Calculated properties

Within r2SCAN, MnLiSe<sub>2</sub> [P-3m1] (remark: the magnetic order is undecided) is found to have a highest magnetic moment on any atom of 3.97 Bohr magnetons, a magnetization of 0.61 T, an unsigned degree of spin polarisation at E<sub>F</sub> of 100 % and a FM stabilisation energy against the most favourable competing order of 0.0 meV per magnetic atom.